First-principles data

formula	method	remark	electronic reaction energy [eV]	reaction free energy with each gas at 1 bar (200 °C) [eV]	reaction free energy with each gas at 1 bar (300 °C) [eV]	reaction free energy with each gas at 1 bar (400 °C) [eV]
balanced reaction RuCl4(g) + 2 CH3OH(g) ⟶ Ru(s) + 4 HCl(g) + 2 HCHO(g)	optB88-vdW//rev-vdW-DF2	this method missed its lab check, putting depositions too far uphill	0.59	-1.73	-2.11	-2.49